Calculated properties

GGA-PBEsol predicts that Ag1 Al2 Li1 S4 (space group I-42m, no. 121) has an elastic stiffness coefficient c44 of 24.52 GPa, a ν_VRH of 0.339, an aggregate compressional wave velocity VP of 5.400 km/s, a transverse acoustic velocity vT in polycrystalline form of 2.666 km/s and a θD from elastic constants of 328.5 K.

optB86b-vdW predicts that TiSi2-type titanium digermanide (-0.5% biaxial strain parallel to (001)) has a N(E) within ~0.2 eV of EF of 0.371 states/eV per atom, a strain energy per atom of 0.601 meV atom⁻¹ and a mean in-plane stress σ∥ (positive = tensile) of -1.093 GPa.

r²SCAN gives Ge1 Ir6 Si1 (space group I-42m, no. 121) ([001] axis strained uniaxially by +1.5%) a N(E) within ~0.2 eV of EF of 0.538 states/eV per atom, a strain energy per atom of 3.582 meV atom⁻¹ and an applied uniaxial stress (σ > 0 for tension) of 5.392 GPa.

PET-MAD-S 1.6+D3(BJ) (machine-learned potential) gives Cu2 In2 S3 Te1 (space group C2, no. 5) (applied [100]–[010] shear of +1.2%) a lowest Γ-point phonon frequency excluding acoustic modes (imaginary reported as negative) of 59.49 cm-1.

optB88-vdW gives P2 Pt1 Sr1 (space group P2/m, no. 10) a formation enthalpy of -0.95 eV/atom.

MS2 predicts that Ag1 Ge2 P4 Si1 (space group Fmm2, no. 42) has a N(E) within ~0.2 eV of EF of 0.153 states/eV per atom.

MACE-MPA-0+D3(BJ) (machine-learned potential) predicts that Ag3 Hf1 Na1 S4 (space group P-43m, no. 215) has a Voigt–Reuss–Hill shear modulus of 12.71 GPa, a Young's modulus (Voigt–Reuss–Hill average) of 34.03 GPa, an elastic stiffness coefficient c11 of 60.54 GPa, an elastic stiffness coefficient c12 of 22.46 GPa, an elastic stiffness coefficient c44 of 9.64 GPa and a ν_VRH of 0.339.

r²SCAN gives Li1 Sb3 Ti2 (space group P-4m2, no. 115) a calculated density of 6.360 g/cc, an average nearest-neighbor distance ⟨dNN⟩ of 2.807 angstrom, an a-axis lattice constant of 3.867 angstrom, a cell parameter along the c axis of 8.170 angstrom and an average nearest-neighbor distance at the 8-coordinate Li site of 2.837 angstrom.

vdW-DF-cx predicts that VF3 (space group Pm-3m) has a N(E) within ~0.4 eV of EF of 0.594 states/eV per atom, a spin polarisation in the vicinity of the Fermi level of 99.99 % and a maximum local spin moment of 1.844 μ_B.

rVV10 gives 1:2 ordered perovskite barium calcium tantalate a theoretical energy gap of 3.24 eV.

r2SCAN-L predicts that Sc2ZrS4 (space group Cmmm) has a formation enthalpy of -2.02 eV/atom.

GGA-PBEsol gives Hf1 Nb1 Sn1 Ti1 (space group P4mm, no. 99) a volume per atom of 19.0 Å³/atom.